Simulation summary

alpha-quartz SiO2 (#154), Cu_{Si}, charge 0, spin 3/2, about C2 symmetry, nucleus: Cu with 4 O at 1.78 to 1.79 Å, part of the defect and with the most spin by PBEsol on HSE06 geometries (remark: transition-metal guests' couplings missed their lab check; the orbital term is left out, and may be large) => b(⁶³Cu) in A∥ = a + 2b 1.51 MHz
α-Al2O3, Cu_{Al}, charge +1, spin 1/2, about C1 symmetry, nucleus: Cu with 6 O at 1.86 to 1.99 Å, part of the defect and with the most spin by DD-PBE0 on HSE06 geometries (remark: transition-metal guests' couplings missed their lab check; the orbital term is left out, and may be large) => b(⁶³Cu) in A∥ = a + 2b -144 MHz